Simulation summary

formula; functional; remark; H(products) − H(reactants) at 298 K [kJ mol⁻¹]; ΔG_rxn (100 °C, 1 bar) [kJ mol⁻¹]; ΔG_rxn (200 °C, 1 bar) [kJ mol⁻¹]; ΔG_rxn (300 °C, 1 bar) [kJ mol⁻¹]; ΔG_rxn (400 °C, 1 bar) [kJ mol⁻¹]
metathesis reaction ReCl5 + BH3 → ReHCl4 + BH2Cl in the gas phase; ωB97M-V//ωB97X-D3(BJ); "not checked against measurements; strong spin-orbit coupling is left out"; -44.2; -56.4; -59.4; -62.3; -65.2